Ca1 Cl6 Cr1 Na1 (P-31c) / r2SCAN+U+rVV10 / effective density of valence states at 300 K: 6.7e+20 per cm³ / distance to the next valence band of its spin: 0.00 eV / distance to the valence top of the other spin: 0.17 eV